When an O vacancy holding one H (charge 0; as H on metal; the missing O was bonded to 1 In and 2 Ga; nearest metals Ga at 1.9 Å, In at 2.1 Å, Ga at 2.6 Å, Zn at 2.7 Å and In at 3.3 Å) in amorphous mixed oxide of indium, gallium and zinc in the atomic proportions 1:2:1 is calculated with r2SCAN meta-GGA (remark: not checked against measurements; a learned potential made the glass; this form is never the stable one in HSE06), the standard deviation σ of the entire In, Ga and H hyperfine pattern in ESR is 229.0 mT, the square root of the second central moment of the full EPR spectrum due to In, Ga and H hyperfine interactions without the nucleus contributing most is 26.4 mT and the spin participation number divided by the number of atoms in the cell (N ≈ 170) is 0.043.